Computed values

According to DD-PBE0 on HSE06 geometries, the F_{O}–Al_{Sn} center in rutile stannic oxide (charge +1, spin 1/2, about Cs symmetry, nucleus: Sn with 6 O at 2.03 to 2.24 Å, 2.24 Å from the atom with the most spin) (remark: the isotropic part lacks core polarization) has an isotropic ¹¹⁹Sn hyperfine coupling a of 89.3 MHz and an axial ¹¹⁹Sn hyperfine coupling b (A∥ = a + 2b) of 5.68 MHz.